Simulation summary

crystal & system & method & quadrupole coupling eQVzz/h of ¹⁴N [MHz] & net spin on the atom (in its Voronoi cell) [electrons] \\
\hline
wurtzite AlN & lithium–calcium defect pair ($\mathrm{Li_{Al}}$–$\mathrm{Ca_{Al}}$), charge 0, spin 1/2, about C1 symmetry, nucleus: N with 4 Al at 1.88 to 1.90 Å, 3.49 Å from the atom with the most spin & r2SCAN on HSE06 geometries & 0.17 & 0.031 \\